First-principles data

When AlB3C3 (R-3c) is calculated with HSE06, the theoretical energy band gap is 1.2 eV.
We ran r²SCAN on Ta$_{3}$N$_{2}$ (I4/mmm) and found that its V/N is 12 A^3/atom.
We ran r2SCAN+rVV10 on BaAgSb (P63/mmc) and found that its B$_{0}$ is 46 GPa.
When ZrNb$_{3}$Fe$_{8}$ (P3m1) (double counting: fixed, bands: r2scan, kelvin: 600) is calculated with r2SCAN+DMFT at 600 K with a fixed double counting, paramagnetic, the band gap of the paramagnetic state from DMFT is 0.0 eV, the largest screened local moment along one axis from paramagnetic DMFT is 0.73 μ_B and the largest DMFT instantaneous local moment m$_{inst}$ along the spin quantisation axis is 1.96 μ_B.